{"compound": "GaNBr", "space_group": "C2/m", "method": "MVS", "mh* (harmonic average over directions) [m₀]": 0.632}
{"compound": "B2ClBr5", "space_group": "Pm", "method": "evGW0@r2SCAN", "theoretical Eg^dir [eV]": 7.601}